Computed values

Compound & Case & Functional & Result \\
\hline
gaseous WClBr3 & name: tribromochlorotungsten & ωB97X-D3(BJ) & R_W–Cl 2.240 Å; distance between the central W atom and a coordinating Br atom 2.380 Å; Br–W–Br interatomic angle 109 deg; θ(Br–W–Cl) 110 deg \\
gas-phase reaction WCl5 + cyclo[NHSiH2NHSiH2] → W(NHSiH2NHSiH2Cl)Cl4 & second reactant: a molecular model of a silazane ring of two Si; surface modeled: silicon nitride & ωB97X-D3(BJ) & length of the reacting W–Cl bond in the first reactant 2.30 Å; MBO of the reacting W–Cl bond in reactant 1 1.10; Hirshfeld charge of W in the first reactant 0.51 e \\
bimolecular gas-phase exchange WO₂Cl₂ + Al(CH₃)₃ → WO₂(CH₃)Cl + Al(CH₃)₂Cl & - & ωB97X-D3(BJ) & length of the reacting W–Cl bond in the first reactant 2.25 Å; MBO of the reacting W–Cl bond in reactant 1 1.09; Hirshfeld charge of W in the first reactant 0.78 e; Al–C interatomic distance for the bond undergoing reaction in the second reactant 1.96 Å; Mayer's bond order for the reacting aluminum-carbon bond in the second-listed reactant 1.05; Hirshfeld partial charge on the Al atom of the second reactant 0.59 e \\